Calculated properties

At the r2SCAN with a full core hole level, an O atom (neighbours Zn at 1.85 Å (which has 3 O), Ga at 1.86 Å (4 O), In at 2.19 Å (5 O)) in low-density a-InGaZnO4 (ρ = 4.75 g/cm³) (quenched structure 1, no defects, broadening of 1 eV, energy axis shifted so the ZnO peak matches experiment) (remark: not checked against measurements; a learned potential made the glass) shows a peak cross-section of the O K-edge absorption (1st of 4 peaks) of 1.31 Mb, a peak cross-section of the O K-edge absorption (2nd of 4 peaks) of 0.75 Mb, a peak cross-section of the O K-edge absorption (3rd of 4 peaks) of 0.59 Mb and a peak cross-section of the O K-edge absorption (4th of 4 peaks) of 0.44 Mb.